HfO2(-111) (monoclinic, fluorinated, 18.3 F/nm²), one impact of a neutral 75 eV Ar atom, vertical incidence, aimed 0.1 Å from the highest Hf, line passing 0.54 Å from an F at z = +1.8 Å and 0.10 Å from an Hf at z = 0 (z up from the top), slab 0 K by r2SCAN molecular dynamics (remark: one trajectory, not a mean) → final KE of the retained atoms (t = 525 fs) 6.95 eV, increase in potential energy at the end of the 525 fs run 16.96 eV, energy transferred to the surrounding solid, modelled by damping, over the full 525 fs trajectory 22.09 eV
amorphous SiO2 grafted with 4.1 Si-CH3 per nm², one impact of a neutral 25 eV Ar atom, 0° incidence, targeted 0.1 Å from the center of the widest gap between the uppermost atoms, passing 1.83 Å from O at −1.7 Å and 1.53 Å from O at −2.5 Å relative to the top, 0 K slab by r2SCAN molecular dynamics (remark: the total energy wasn't well conserved; one trajectory, not a mean; a learned potential made the glass) → final KE of the retained atoms (t = 661 fs) 4.33 eV, increase in potential energy at the end of the 661 fs run 3.41 eV, energy transferred to the surrounding solid, modelled by damping, over the full 661 fs trajectory 17.37 eV